Calculated properties

formula & symmetry & method & refractive index at 589 nm (nearly perpendicular to the ab plane) & refractive index at 589 nm (at 3° from a) & refractive index at 589 nm (along b) \\
\hline
LaVO$_{2}$(IO$_{3}$)$_{4}$·H$_{2}$O & P2$_{1}$ & r2SCAN shifted to the HSE06 gap & 1.99 & 2.06 & 2.08 \\